Simulation summary

## cleavage of adsorbed cyclo[CH(SiH2)CHCHCHCH] into adsorbed cyclopentadienyl and adsorbed SiH2 on the Si-terminated NbSi2(10-12) surface
rev-vdW-DF2 results
remark: not checked against measurements
ΔE_rxn (species adsorbed separately): 0.27 eV

## clean TiC(100), etch step NF3(g) → F (on 1 Ti) + NF2 (on 1 Ti) (NF3 breaking its N-F bond), cell area 1.21 nm²
r2SCAN+rVV10 results
remark: not checked against measurements; the path was followed in a higher electronic state
E(product) − E(separated reactants): -2.13 eV

## OH-terminated amorphous SiO2 (4.1 OH nm⁻²), reaction O-[C4H12NSi]* + MoOF4 → O-MoOF3* + [C4H12NSi]F at a full inhibitor layer of bis(dimethylamino)dimethylsilane (bound by SiMe2(NMe2)2 + H* → SiC4H12N* + C2H7N; 2.1 per nm²), less one molecule per cell,, supercell area of 1.45 nm²
rev-vdW-DF2//r2SCAN+rVV10 results
remark: not checked against measurements; one patch of a glass that a learned potential made; the reference layer relaxed to a lower form; the slab has a lower form
final-state energy with products adsorbed, relative to reactants at infinite separation: -0.78 eV
net reaction energy with reactants and products at infinite separation: 0.02 eV

## reaction SiH4* → SiH3* + H* on Si-terminated tetragonal MoSi2(112) precovered with 4.0 N(CH3)2 per nm², A = 1.24 nm²
RPBE//rev-vdW-DF2 results
remark: not checked against measurements; an adsorbed state may be short-lived
ΔE_rxn (species adsorbed separately): 0.09 eV

## the reaction H2* + F* → HF* + H* on Al-terminated RuAl(100)
RPBE//rev-vdW-DF2 results
remark: not checked against measurements
ΔE_rxn (species adsorbed separately): 1.55 eV

## SiOC(CF3)(CHC(CF3)(O))* dissociation to Si* + hfac* on the (111) facet of rhodium, hfac: hexafluoroacetylacetonate
optB88-vdW//rev-vdW-DF2 results
remark: not checked against measurements
ΔE_rxn (species adsorbed separately): 0.31 eV

## metal–ligand bond scission on Ir(211) (Ir(cyclo[C(CH2)CHCHCHCH])(cod)* → Ir(cod)* + cyclo[C(CH2)CHCHCHCH]*), cod: 1,5-cyclooctadiene
RPBE//rev-vdW-DF2 results
remark: this method puts whole depositions too far uphill
ΔE_rxn (species adsorbed separately): -1.62 eV

## reaction cyclo[C(CH2CH3)(SiI2)CHCHCHCH]* → cyclo[C(CH2CH3)(SiI)CHCHCHCH]* + I* on Si-terminated CoSi2(111)
RPBE//rev-vdW-DF2 results
remark: not checked against measurements
ΔE_rxn (species adsorbed separately): -0.50 eV

## clean (10-10) surface of GaN, reaction Mg(C5H5)2(g) → MgC5H5* + C5H5* (dissociative adsorption; MgC5H5 goes to the N atom and C5H5 to the Ga atom) at two bonded surface atoms (bare Ga and bare N), surface supercell of 1.32 nm²
ωB97M-V//r2SCAN+rVV10 results
remark: not checked against measurements
reaction energy at the most stable site found, from separated reactants to product: -1.26 eV

## bare silicon (001) wafer surface, 2×1 reconstructed, reaction PH3(g) → PH2* + H* (dissociative adsorption; PH2 goes to the Si atom and H to the Ge atom) at neighbouring atoms of two dimers in one row (bare Si and bare Ge), surface supercell of 2.36 nm²
rev-vdW-DF2//r2SCAN+rVV10 results
remark: not checked against measurements; a state with two lone dangling bonds may have a lower, spin-polarized form
energy of the product relative to the separated reactants: -1.33 eV

## CH3OH* dissociation into CH3* and OH* on the Al/Sc-terminated Al3Sc(111) surface
rev-vdW-DF2 results
remark: not checked against measurements
ΔE_rxn (species adsorbed separately): -1.50 eV

## a-La2Si2O7, reaction La-O + HF → La-F + H-O of one molecule with one La-O bond, one representative bond of length 2.51 Å between the attacked La (bound to 7 O) and the departing O (bound to 1 Si and 2 La, at 97° and 136° to the bond)
r2SCAN on r2SCAN+rVV10 geometries results
remark: the same calculation in r2SCAN+rVV10 missed its lab check on reaction energies; a learned potential made the glass; other bonds change too; the search is unsure in glasses with a metal; the molecule falls apart with no barrier
product-state energy with the free molecule plus empty glass as the zero of energy (negative = more stable): -0.69 eV